Computed values

Se5 Sn4 Te3 Zn4 (Cmm2), Cmm2 order with 25% unlike pairs by MACE-MPA-0 (machine-learned potential) (remark: doubtful: it includes the strain energy of another functional's geometry) → configurational energy relative to the ordered Cmm2 structure containing 58% unlike pairs 2.150 meV per atom